Computed values

crystal; space group; case; theory; remark; result
monoclinic hafnium(IV) oxide; P21/c; vanadium on the Hf site, atoms exchanged with reservoirs of the pure elements; rev-vdW-DF2 with HSE06 band edges; not checked against measurements; "formation energy with Fermi level in mid gap 4.44 eV; most stable charge with Fermi level in mid gap 0.00 e"
tetragonal lead(II) titanate; P4mm; P on the Ti site (P_Ti), atoms exchanged with reservoirs of the pure elements; hybrid DFT (HSE06); "a hybrid suits this metal reservoir poorly; not checked against measurements"; "formation energy with Fermi level in mid gap 3.56 eV; most stable charge with Fermi level in mid gap 1 e; formation energy with Fermi level at valence band top (charge +1) 1.99 eV; formation energy with Fermi level at valence band top (charge 0) 4.68 eV; formation energy with Fermi level at valence band top (charge -1) 7.68 eV"